First-principles data

Cs2AuBi (No. 63), neutral cesium vacancy, calculated in a cell of 32 atoms by DFT (PBEsol) (remark: doubtful) => total spin magnetic moment of the cell 0.203 μB, maximum atom-resolved spin moment 0.028 μB